Am₆HfO₁₂ in No. 148 by r2SCAN -> magnetization M 1.8 μB/atom